Crystal  Symmetry  System  Method  Remark  Result
SrSeO3  No. 11  (1 0 0) surface plane, 12.6 Å film  HSE12  -  valence band maximum below the vacuum level 6.3 eV
neptunium iodide NpI3  No. 176  (0001) surface plane, 9.1 Å film  DFT-LDA  not the ground state; doubtful: it includes the strain energy of another functional's geometry  surface energy per unit area 0.4 J/m^2
zinc tin fluoride ZnSnF6  No. 148  (10-10) surface plane, 7.6 Å film  sX-LDA  -  valence band maximum below the vacuum level 10.8 eV
IrCo  R-3m  (10-11) surface, 9.1 Å film  DFT (PBEsol)  -  calculated energy band gap 0.0 eV
Co3Ru3Ge2Si  P-62m  -  HISS  doubtful: the cell isn't fully relaxed  net magnetic moment μ 0.9 μB per atom
In3Ga2Sn2 intermetallic  No. 12  -  LDA (VWN)  -  calculated energy band gap 0.0 eV
SrPd2Ga3  P6/mmm  neutral Sr vacancy, 36-atom cell  r2SCAN meta-GGA  -  N(E) within ~0.4 eV of EF 0.464 states/eV per atom
Au2Cu  I4/mmm  -  r2SCAN meta-GGA  -  N(E) within ~0.4 eV of EF 0.268 states/eV per atom